DFT results

| compound | case | theory | remark | thermochemical threshold energy at 0 K [eV] |
|---|---|---|---|---|
| gas-phase reaction e + C2H5I → CH2ICH2 + H⁺ + 2e | parent molecule: iodoethane | CCSD(T)//ωB97X-D3(BJ) | - | 17.69 |
| gas-phase dissociative electron attachment e⁻ + GeHEt2 → GeHEt⁻ + C2H5 | - | PBE0-D3(BJ)//ωB97X-D3(BJ) | not checked against measurements | 1.12 |
| I⁻ + MgI⁺ ion-pair channel of gas-phase MgI2 under electron impact | - | CCSD(T)//ωB97X-D3(BJ) | not checked against measurements | 7.83 |
| the gas-phase dissociative electron attachment e⁻ + MnF4 → MnF3⁻ + F | - | ωB97M-V//ωB97X-D3(BJ) | not checked against measurements | -1.23 |